Calculated properties

formula & space group & system & functional & remark & result & experimental value \\
\hline
PtHfSi & F$\bar{4}$3m & ε_[001] = -1%, uniaxial & PBEsol on HSE06 bands + spin-orbit coupling & - & isotropically averaged electron mobility μ$_{e}$ at room temperature 56.29 cm² V⁻¹ s⁻¹; electron mobility μ$_{e}$ in the loading direction at room temperature 48.78 cm² V⁻¹ s⁻¹; μ$_{n}$ (⊥ stress, avg., 300 K) 60.04 cm² V⁻¹ s⁻¹; orientation-averaged mobility of holes at room temperature 141.1 cm² V⁻¹ s⁻¹; hole mobility along the stress direction at room temperature 149.2 cm² V⁻¹ s⁻¹; μ$_{p}$ (⊥ stress, avg., 300 K) 137.1 cm² V⁻¹ s⁻¹ & - \\
Al4P3As & P-4m2 & - & PBEsol on HSE06 bands + spin-orbit coupling & - & isotropically averaged electron mobility μ$_{e}$ at room temperature 670.2 cm² V⁻¹ s⁻¹; electron mobility perpendicular to the c axis at room temperature 575.5 cm² V⁻¹ s⁻¹; electron mobility along the c axis at room temperature 859.5 cm² V⁻¹ s⁻¹; mean electron mobility in the plane of strain at room temperature 575.5 cm² V⁻¹ s⁻¹; out-of-plane electron mobility at room temperature under in-plane strain 859.5 cm² V⁻¹ s⁻¹ & - \\
AlInSb$_{2}$ & P$\bar{4}$m2 & +2% equibiaxial strain in (001) & PBEsol on HSE06 bands + spin-orbit coupling & doubtful: the result may have an error that comes from the set-up or the analysis & isotropically averaged electron mobility μ$_{e}$ at room temperature 8311 cm² V⁻¹ s⁻¹; mean electron mobility in the plane of strain at room temperature 8442 cm² V⁻¹ s⁻¹; out-of-plane electron mobility at room temperature under in-plane strain 8048 cm² V⁻¹ s⁻¹ & - \\
scandium oxysulfide & P$\bar{3}$m1 & - & PBEsol on HSE06 bands + spin-orbit coupling & - & isotropically averaged electron mobility μ$_{e}$ at room temperature 61.80 cm² V⁻¹ s⁻¹; electron mobility perpendicular to the c axis at room temperature 68.07 cm² V⁻¹ s⁻¹; electron mobility along the c axis at room temperature 49.25 cm² V⁻¹ s⁻¹; orientation-averaged mobility of holes at room temperature 25.85 cm² V⁻¹ s⁻¹; hole mobility in the ab plane at room temperature 37.60 cm² V⁻¹ s⁻¹; hole mobility parallel to c at room temperature 2.346 cm² V⁻¹ s⁻¹ & - \\
AlGa$_{2}$ScN$_{4}$ & P$\bar{4}$m2 & -3% equibiaxial strain in (110) & PBEsol on HSE06 bands + spin-orbit coupling & - & isotropically averaged electron mobility μ$_{e}$ at room temperature 579.7 cm² V⁻¹ s⁻¹; mean electron mobility in the plane of strain at room temperature 515.3 cm² V⁻¹ s⁻¹; out-of-plane electron mobility at room temperature under in-plane strain 708.4 cm² V⁻¹ s⁻¹; orientation-averaged mobility of holes at room temperature 83.22 cm² V⁻¹ s⁻¹; average hole mobility in the strained plane at room temperature 85.17 cm² V⁻¹ s⁻¹; μ$_{h}$,⊥ (⊥ to strained plane, T = 300 K) 79.34 cm² V⁻¹ s⁻¹ & - \\
TiSi2C3 & P3m1 & -2% uniaxial strain along [0001] & PBEsol on HSE06 bands + spin-orbit coupling & doubtful & isotropically averaged electron mobility μ$_{e}$ at room temperature 99.82 cm² V⁻¹ s⁻¹; electron mobility μ$_{e}$ in the loading direction at room temperature 32.70 cm² V⁻¹ s⁻¹; μ$_{n}$ (⊥ stress, avg., 300 K) 133.4 cm² V⁻¹ s⁻¹ & - \\
sphalerite-type cadmium telluride & - & applied [110]–[001] shear of +2.25% & PBEsol on HSE06 bands + spin-orbit coupling & - & isotropically averaged electron mobility μ$_{e}$ at room temperature 1205 cm² V⁻¹ s⁻¹; orientation-averaged mobility of holes at room temperature 112.8 cm² V⁻¹ s⁻¹ & unstrained CdTe (F-43m): hole mobility = 100 cm²/(V s) (maximum value); unstrained CdTe (zincblende, F-43m): electron mobility = 1100 cm²/(V s) \\
SnGa$_{2}$ZnN$_{4}$ & Pmm2 & - & PBEsol on HSE06 bands + spin-orbit coupling & - & isotropically averaged electron mobility μ$_{e}$ at room temperature 2156 cm² V⁻¹ s⁻¹; orientation-averaged mobility of holes at room temperature 65.48 cm² V⁻¹ s⁻¹ & - \\
MgGeN2 & I-42d & -1.2% biaxial strain in the (110) plane & PBEsol on HSE06 bands + spin-orbit coupling & - & isotropically averaged electron mobility μ$_{e}$ at room temperature 714.9 cm² V⁻¹ s⁻¹; mean electron mobility in the plane of strain at room temperature 695.1 cm² V⁻¹ s⁻¹; out-of-plane electron mobility at room temperature under in-plane strain 754.4 cm² V⁻¹ s⁻¹; μ$_{h}$,⊥ (⊥ to strained plane, T = 300 K) 49.91 cm² V⁻¹ s⁻¹ & - \\
wurtzite gallium phosphide & P6$_{3}$mc & -1.5% equibiaxial strain in (11$\bar{2}$0) & PBEsol on HSE06 bands + spin-orbit coupling & - & isotropically averaged electron mobility μ$_{e}$ at room temperature 293.7 cm² V⁻¹ s⁻¹; mean electron mobility in the plane of strain at room temperature 106.8 cm² V⁻¹ s⁻¹; out-of-plane electron mobility at room temperature under in-plane strain 667.5 cm² V⁻¹ s⁻¹; orientation-averaged mobility of holes at room temperature 422.4 cm² V⁻¹ s⁻¹; average hole mobility in the strained plane at room temperature 521.7 cm² V⁻¹ s⁻¹; μ$_{h}$,⊥ (⊥ to strained plane, T = 300 K) 223.9 cm² V⁻¹ s⁻¹ & unstrained GaP (F-43m): electron mobility = 190 cm²/(V s) (300 K, Hall mobility, highest experimental value); unstrained GaP (zincblende, F-43m): hole mobility = 150 cm²/(V s) (300 K) \\
BeCN$_{2}$ & I$\bar{4}$m2 & - & PBEsol on HSE06 bands + spin-orbit coupling & - & isotropically averaged electron mobility μ$_{e}$ at room temperature 110.0 cm² V⁻¹ s⁻¹; electron mobility perpendicular to the c axis at room temperature 48.61 cm² V⁻¹ s⁻¹; electron mobility along the c axis at room temperature 232.6 cm² V⁻¹ s⁻¹; mean electron mobility in the plane of strain at room temperature 48.61 cm² V⁻¹ s⁻¹; out-of-plane electron mobility at room temperature under in-plane strain 232.6 cm² V⁻¹ s⁻¹; orientation-averaged mobility of holes at room temperature 121.0 cm² V⁻¹ s⁻¹ & - \\
GaYN$_{2}$ & P$\bar{4}$m2 & - & PBEsol on HSE06 bands + spin-orbit coupling & doubtful & isotropically averaged electron mobility μ$_{e}$ at room temperature 640.0 cm² V⁻¹ s⁻¹; electron mobility perpendicular to the c axis at room temperature 635.1 cm² V⁻¹ s⁻¹; electron mobility μ$_{e}$ in the loading direction at room temperature 635.1 cm² V⁻¹ s⁻¹; μ$_{n}$ (⊥ stress, avg., 300 K) 642.5 cm² V⁻¹ s⁻¹ & - \\
wurtzite SiGe & P63mc & -2.4% biaxial strain in the (0001) plane & PBEsol on HSE06 bands + spin-orbit coupling & doubtful & isotropically averaged electron mobility μ$_{e}$ at room temperature 432.8 cm² V⁻¹ s⁻¹; mean electron mobility in the plane of strain at room temperature 331.1 cm² V⁻¹ s⁻¹; orientation-averaged mobility of holes at room temperature 7134 cm² V⁻¹ s⁻¹; average hole mobility in the strained plane at room temperature 9405 cm² V⁻¹ s⁻¹; μ$_{h}$,⊥ (⊥ to strained plane, T = 300 K) 2593 cm² V⁻¹ s⁻¹ & - \\
Ge$_{3}$Si & R3m & - & PBEsol on HSE06 bands + spin-orbit coupling & doubtful & isotropically averaged electron mobility μ$_{e}$ at room temperature 989.8 cm² V⁻¹ s⁻¹; electron mobility perpendicular to the c axis at room temperature 879.5 cm² V⁻¹ s⁻¹; electron mobility along the c axis at room temperature 1211 cm² V⁻¹ s⁻¹; mean electron mobility in the plane of strain at room temperature 879.5 cm² V⁻¹ s⁻¹; out-of-plane electron mobility at room temperature under in-plane strain 1211 cm² V⁻¹ s⁻¹ & Si0.25Ge0.75 (alloy, Fd-3m): electron mobility = 370 cm²/(V s) (2.9e+16 carriers per cm³) \\
MgHfN2 & R-3m & -1% uniaxial strain along [0001] & PBEsol on HSE06 bands + spin-orbit coupling & - & isotropically averaged electron mobility μ$_{e}$ at room temperature 288.8 cm² V⁻¹ s⁻¹; electron mobility μ$_{e}$ in the loading direction at room temperature 277.8 cm² V⁻¹ s⁻¹; μ$_{n}$ (⊥ stress, avg., 300 K) 294.3 cm² V⁻¹ s⁻¹; orientation-averaged mobility of holes at room temperature 60.27 cm² V⁻¹ s⁻¹; hole mobility along the stress direction at room temperature 77.67 cm² V⁻¹ s⁻¹; μ$_{p}$ (⊥ stress, avg., 300 K) 51.56 cm² V⁻¹ s⁻¹ & - \\
aluminum phosphide & P4$_{2}$/mnm & - & PBEsol on HSE06 bands + spin-orbit coupling & - & isotropically averaged electron mobility μ$_{e}$ at room temperature 415.3 cm² V⁻¹ s⁻¹; electron mobility perpendicular to the c axis at room temperature 417.8 cm² V⁻¹ s⁻¹; electron mobility along the c axis at room temperature 410.3 cm² V⁻¹ s⁻¹; mean electron mobility in the plane of strain at room temperature 414.1 cm² V⁻¹ s⁻¹; out-of-plane electron mobility at room temperature under in-plane strain 417.8 cm² V⁻¹ s⁻¹; orientation-averaged mobility of holes at room temperature 129.7 cm² V⁻¹ s⁻¹ & AlP (phase not stated): electron mobility = 80 cm²/(V s) (300 K, Hall mobility, relatively pure samples); AlP (zincblende, F-43m): electron mobility = 80 cm²/(V s) (300 K, high-purity) \\
GeSi$_{3}$ & P$\bar{4}$m2 & ε_[100] = +0.8%, uniaxial & PBEsol on HSE06 bands + spin-orbit coupling & doubtful & isotropically averaged electron mobility μ$_{e}$ at room temperature 1237 cm² V⁻¹ s⁻¹; electron mobility μ$_{e}$ in the loading direction at room temperature 2009 cm² V⁻¹ s⁻¹; μ$_{n}$ (⊥ stress, avg., 300 K) 850.8 cm² V⁻¹ s⁻¹; orientation-averaged mobility of holes at room temperature 1319 cm² V⁻¹ s⁻¹; hole mobility along the stress direction at room temperature 641.2 cm² V⁻¹ s⁻¹; μ$_{p}$ (⊥ stress, avg., 300 K) 1658 cm² V⁻¹ s⁻¹ & - \\
InScN$_{2}$ & R3m & ε_[0001] = -0.75%, uniaxial & PBEsol on HSE06 bands + spin-orbit coupling & - & isotropically averaged electron mobility μ$_{e}$ at room temperature 947.4 cm² V⁻¹ s⁻¹; electron mobility μ$_{e}$ in the loading direction at room temperature 720.8 cm² V⁻¹ s⁻¹; μ$_{n}$ (⊥ stress, avg., 300 K) 1061 cm² V⁻¹ s⁻¹; orientation-averaged mobility of holes at room temperature 28.30 cm² V⁻¹ s⁻¹; hole mobility along the stress direction at room temperature 5.415 cm² V⁻¹ s⁻¹; μ$_{p}$ (⊥ stress, avg., 300 K) 39.73 cm² V⁻¹ s⁻¹ & - \\
ZnMg$_{3}$O$_{4}$ & Cmmm & +3.6% equibiaxial strain in (001) & PBEsol on HSE06 bands + spin-orbit coupling & - & isotropically averaged electron mobility μ$_{e}$ at room temperature 199.2 cm² V⁻¹ s⁻¹; mean electron mobility in the plane of strain at room temperature 203.6 cm² V⁻¹ s⁻¹; out-of-plane electron mobility at room temperature under in-plane strain 190.4 cm² V⁻¹ s⁻¹ & - \\
wurtzite aluminum nitride & P6$_{3}$mc & ε_[0001] = -1%, uniaxial & PBEsol on HSE06 bands + spin-orbit coupling & - & isotropically averaged electron mobility μ$_{e}$ at room temperature 756.3 cm² V⁻¹ s⁻¹; electron mobility μ$_{e}$ in the loading direction at room temperature 476.5 cm² V⁻¹ s⁻¹; μ$_{n}$ (⊥ stress, avg., 300 K) 896.2 cm² V⁻¹ s⁻¹; orientation-averaged mobility of holes at room temperature 77.03 cm² V⁻¹ s⁻¹; hole mobility along the stress direction at room temperature 164.7 cm² V⁻¹ s⁻¹; μ$_{p}$ (⊥ stress, avg., 300 K) 33.20 cm² V⁻¹ s⁻¹ & unstrained AlN (P63mc): electron mobility = 426 cm²/(V s), hole mobility = 14 cm²/(V s) (298 K) \\
zinc-blende beryllium selenide & - & applied [001]–[110] shear of +2.25% & PBEsol on HSE06 bands + spin-orbit coupling & - & isotropically averaged electron mobility μ$_{e}$ at room temperature 473.6 cm² V⁻¹ s⁻¹; orientation-averaged mobility of holes at room temperature 323.2 cm² V⁻¹ s⁻¹ & - \\
ZnCaPH & R$\bar{3}$m & - & PBEsol on HSE06 bands + spin-orbit coupling & - & isotropically averaged electron mobility μ$_{e}$ at room temperature 160.8 cm² V⁻¹ s⁻¹; electron mobility perpendicular to the c axis at room temperature 170.2 cm² V⁻¹ s⁻¹; electron mobility along the c axis at room temperature 141.9 cm² V⁻¹ s⁻¹; orientation-averaged mobility of holes at room temperature 270.9 cm² V⁻¹ s⁻¹; hole mobility in the ab plane at room temperature 259.4 cm² V⁻¹ s⁻¹; hole mobility parallel to c at room temperature 294.1 cm² V⁻¹ s⁻¹ & - \\
Sn2GeSi & P-4m2 & -1% biaxial strain in the (001) plane & PBEsol on HSE06 bands + spin-orbit coupling & - & isotropically averaged electron mobility μ$_{e}$ at room temperature 12620 cm² V⁻¹ s⁻¹; mean electron mobility in the plane of strain at room temperature 11730 cm² V⁻¹ s⁻¹; out-of-plane electron mobility at room temperature under in-plane strain 14410 cm² V⁻¹ s⁻¹; orientation-averaged mobility of holes at room temperature 3041 cm² V⁻¹ s⁻¹; average hole mobility in the strained plane at room temperature 3392 cm² V⁻¹ s⁻¹; μ$_{h}$,⊥ (⊥ to strained plane, T = 300 K) 2339 cm² V⁻¹ s⁻¹ & - \\
AlBP$_{2}$ & Pmn2$_{1}$ & - & PBEsol on HSE06 bands + spin-orbit coupling & - & isotropically averaged electron mobility μ$_{e}$ at room temperature 186.4 cm² V⁻¹ s⁻¹; orientation-averaged mobility of holes at room temperature 258.9 cm² V⁻¹ s⁻¹ & - \\